Computed values

Compound, Space group, Method, ΔHf [eV/atom]
triclinic MnV3O2(OH)9·H2O, No. 1, r²SCAN+U+rVV10, -1.59
monoclinic Er2RhGe2, No. 12, DFT-PBE, -0.94